Computed values

Formula	Space group	Method	Result
Ba₁₂RhAu₆	R-3	r²SCAN	states at the Fermi level per eV per atom of its element (Ba 5d) 0.69; states at the Fermi level per eV per atom of its element (Rh 4d) 0.063; states at the Fermi level per eV per atom of its element (Au 5d) 0.020
CoNiAs	Amm2	r²SCAN	states at the Fermi level per eV per atom of its element (Co 3d) 0.53; states at the Fermi level per eV per atom of its element (Ni 3d) 0.27; states at the Fermi level per eV per atom of its element (As 4s) 0.027; states at the Fermi level per eV per atom of its element (As 4p) 0.15
Ca₈CdTl₂	C2/m	r²SCAN	states at the Fermi level per eV per atom of its element (Ca 3d) 0.28; states at the Fermi level per eV per atom of its element (Cd 4d) 0.005; states at the Fermi level per eV per atom of its element (Tl 6s) 0.003; states at the Fermi level per eV per atom of its element (Tl 6p) 0.23
ScHf2Pd9	P4/mmm	r²SCAN	states at the Fermi level per eV per atom of its element (Sc 3d) 0.15; states at the Fermi level per eV per atom of its element (Hf 5d) 0.18; states at the Fermi level per eV per atom of its element (Pd 4d) 0.024
Ni₂Rh	Cmcm	r²SCAN	states at the Fermi level per eV per atom of its element (Ni 3d) 0.80; states at the Fermi level per eV per atom of its element (Rh 4d) 0.71
Sc₅Mg₂Rh₂Ga	P4/mbm	r²SCAN	states at the Fermi level per eV per atom of its element (Sc 3d) 1.07; states at the Fermi level per eV per atom of its element (Rh 4d) 0.19; states at the Fermi level per eV per atom of its element (Ga 4s) 0.023; states at the Fermi level per eV per atom of its element (Ga 4p) 0.54
SrZrPt₂Ga₂	P-3m1	r²SCAN	states at the Fermi level per eV per atom of its element (Sr 4d) 0.33; states at the Fermi level per eV per atom of its element (Zr 4d) 1.02; states at the Fermi level per eV per atom of its element (Pt 5d) 0.35; states at the Fermi level per eV per atom of its element (Ga 4s) 0.016; states at the Fermi level per eV per atom of its element (Ga 4p) 0.72
La6AuIn3	Pnnm	r²SCAN	states at the Fermi level per eV per atom of its element (La 5d) 0.61; states at the Fermi level per eV per atom of its element (La 4f) 0.10; states at the Fermi level per eV per atom of its element (Au 5d) 0.038; states at the Fermi level per eV per atom of its element (In 5s) 0.015; states at the Fermi level per eV per atom of its element (In 5p) 0.50